First-principles data

porous organosilicate glass (SiCOH) with a CH3:Si ratio of 2:3 (Si27C18O45H54 model), one H2 molecule, at the migration bottleneck of one glass model, centred 2.56 Å from the nearest atom before gas insertion, tightest contact 2.64 Å from guest H to host H; PBE0-D3(BJ) on r2SCAN+rVV10 geometries (remark: not checked against measurements; the glass is a bond-switching model); E_a for permeation (highest transition state on the easiest route through the glass vs. the free gas): -0.08 eV; activation energy for diffusion, from the most stable site to the top of the easiest path through the glass: 0.03 eV